r²SCAN predicts that the neutral Se vacancy in Tl2SiSe3 in P-1, No. 2 (Se-rich) has a formation energy of 1.9 eV.

r²SCAN gives the Ba-Pd compound Ba5Pd6 in Cmmm, No. 65 a volume of 29 Å³/atom.

the study of a defect (r2SCAN, against HSE06's band edges, with one trapped carrier's self-interaction removed) predicts that Zn at the Mg position in rocksalt MgO has a defect's formation energy in mid-gap, under the growth that favours it of 0.27 eV.

r²SCAN predicts that the (102) surface plane of lithium copper gallium selenide (LiCuGa2Se4) in I-4, No. 82 has a surface energy of 0.5 J/m2.

HSE06 gives Be2Si2As3P in C2, No. 5 a volume of 18 Å³/atom.

HSE06+D3 gives magnesium mercury telluride (MgHg4Te5) in I-4m2, No. 119 a net magnetic moment of 0.0 μB/atom.

G₀W₀@HSE06 gives CdGaSbTe in R3m (start: HSE06) a least direct gap by G0W0 from HSE06 of 0.80 eV and an excess of the least direct gap over the band gap by G0W0 from HSE06 of 0.00 eV.

r2SCAN+rVV10 gives a BiGeTe3(0001) slab in R-3, No. 148 a surface energy of 0.1 J/m2.